Compound & Symmetry & System & measured & Method & Remark & Result \\
\hline
KYMo$_3$O$_8$ & R$\bar{3}$m & - & - & r2SCAN+rVV10 & - & compression modulus 120 GPa \\
MnTaNb$_2$S$_6$ & C222$_1$ & - & - & r2SCAN+rVV10 & the magnetic order is undecided & magnetic moment per atom 0.00 μ_B/atom \\
TlAgBiF$_6$(021) slab & Cmmm & - & - & r2SCAN & - & valence band maximum below the vacuum level 6.32 eV \\
MgMoCo & P6$_3$/mmc & - & - & r2SCAN & - & V/N 14.4 Å3/atom \\
VPd$_2$Cu & I4/mmm & double counting: fixed, bands: pbesol, kelvin: 600 & - & PBEsol+DMFT at 600 K with a fixed double counting, paramagnetic & - & gap in the paramagnetic DMFT spectral function 0.0 eV; mass renormalisation factor within DMFT 2.22; coefficient of the T-linear electronic heat capacity per formula unit in DMFT 24.0 mJ/(mol K²); largest screened local moment along one axis from paramagnetic DMFT 1.44 μ_B; largest instantaneous local magnetic moment along one axis from DMFT 2.35 μ_B \\
Ge$_2$SiO$_6$(101) slab & P4$_2$/mnm & - & - & r2SCAN & - & E$_{surf}$ 1.41 J/m^2 \\
Mn$_3$Pd & Pm$\bar{3}$n & - & - & r2SCAN & - & V/N 14.8 Å3/atom \\
MnRu$_2$ & Cmcm & double counting: fixed, bands: pbesol, kelvin: 600 & - & PBEsol+DMFT at 600 K with a fixed double counting & - & proportion of states on the magnetic ions at the poorer edge of the DMFT band gap, defined as 0 if the gap is absent or set by a broad band 0.00 % \\
NaSr11Ti8V4N24 & Cm & - & - & r2SCAN & - & max. atomic moment 0.61 μ_B; μ_0M_s 0.00 T; absolute value of the spin polarization at E$_F$ 0.00 %; energetic preference for ferromagnetism over the lowest-lying alternative ordering -46 meV per magnetic atom \\
AcBiOS$_2$ & P4/nmm & - & - & HSE06 & - & calculated bandgap 1.30 eV \\
La$_3$CoC$_3$ & P4/mmm & - & - & PBEsol & - & modulus of elasticity in shear 35 GPa; E-modulus 93 GPa \\
NbGeAs(001) slab & P4/nmm & - & - & r2SCAN & - & E$_{surf}$ 0.98 J/m^2 \\
Mn$_2$Zn$_3$Sb$_4$ & Pm & - & - & r2SCAN+rVV10 & the magnetic order is undecided & max. atomic moment 4.25 μ_B; μ_0M_s 0.44 T; absolute value of the spin polarization at E$_F$ 10 %; energetic preference for ferromagnetism over the lowest-lying alternative ordering 0.0 meV per magnetic atom \\
vanadium monoxide & C2/m & - & VO (rock-salt, Fm-3m): density = 5.758 g/cm³ (287 K) & r2SCAN+U & - & theoretical density 5.56 g/cc; energy above the lowest-energy combination of other phases 30 meV/atom \\
Sn$_3$MoO$_6$ & P2$_1$/c & - & - & r2SCAN+rVV10 & - & V/N 14.6 Å3/atom \\
Ti$_2$PdAu$_3$In$_2$ & P$\bar{4}$m2 & - & - & r2SCAN & - & theoretical density 12.06 g/cc; energy above the lowest-energy combination of other phases 69 meV/atom; atomisation energy per atom 3.99 eV atom⁻¹ \\
Ba$_3$IrO$_5$ & C2/c & - & - & r2SCAN & the magnetic order is undecided & magnetic moment per atom 0.04 μ_B/atom \\
K5Fe7O13 & F23 & - & - & r2SCAN+U & - & compression modulus 33 GPa \\
CuAlSn$_2$P$_4$ & Pc & - & - & r2SCAN+rVV10 & - & magnetic moment per atom 0.00 μ_B/atom \\
Fe$_3$Te & P6$_3$/mmc & - & - & r2SCAN & - & theoretical density 7.78 g/cc; energy above the lowest-energy combination of other phases 227 meV/atom; atomisation energy per atom 3.91 eV atom⁻¹; electronic density of states at the Fermi level N(E$_F$) 0.12 per eV per atom \\
kyanite (Al$_2$SiO$_5$) & - & - & shear modulus = 96.6 GPa (kyanite, 298 K); Al2SiO5 (sillimanite, Pnma): Young's modulus = 236 GPa (single crystal, isotropic average) & r2SCAN & - & modulus of elasticity in shear 134 GPa; E-modulus 327 GPa \\
Ti$_4$CN$_3$ & R$\bar{3}$m & - & - & r2SCAN & - & E$_{form}$ -1.72 eV atom⁻¹ \\
ReMnGe$_2$ & P2$_1$/c & - & - & r2SCAN & - & max. atomic moment 3.28 μ_B; μ_0M_s 0.00 T; absolute value of the spin polarization at E$_F$ 0.00 %; energetic preference for ferromagnetism over the lowest-lying alternative ordering -7 meV per magnetic atom \\
Cu$_4$FeAl$_3$O$_8$ & P$\bar{3}$m1 & - & - & r2SCAN+U & - & compression modulus 177 GPa \\
LiTlBr$_4$(101) slab & P2$_1$/c & - & - & r2SCAN+rVV10 & - & E$_{surf}$ 0.21 J/m^2 \\
SrTcO$_3$ & C2/c & - & - & r2SCAN & - & V/N 12.7 Å3/atom \\
zinc telluride & R3m & light: 520, lifetime: 1, gap: HSE06, bands: semilocal & - & a photovoltaic cell's simulation (drift-diffusion, with HSE06's gap and AMSET on r2SCAN's bands) & - & PCE under a 520 nm laser 61.3 %; open-circuit voltage under 520 nm laser illumination 1.75 V; I$_{sc}$ per watt of incident laser power at 520 nm 404 mA/W; PV cell fill factor under monochromatic laser light at 520 nm 87 % \\
cobalt monosilicide & Pnma & - & - & r2SCAN & - & max. atomic moment 0.72 μ_B; μ_0M_s 0.00 T; energetic preference for ferromagnetism over the lowest-lying alternative ordering -32 meV per magnetic atom \\
AlNbMoO$_7$ & C2/m & - & - & r2SCAN+rVV10 & - & calculated minimum direct band gap 3.08 eV \\
KAl$_2$SbO$_6$ & Cm & - & - & r2SCAN & - & E$_{form}$ -2.54 eV atom⁻¹ \\
K$_5$NaHg$_3$PbSn$_2$(010) slab & Amm2 & - & - & r2SCAN+rVV10 & - & E$_{surf}$ 0.28 J/m^2 \\
MnIr$_4$Ga(0001) slab & P$\bar{6}$m2 & - & - & r2SCAN & - & work function Φ 4.79 eV \\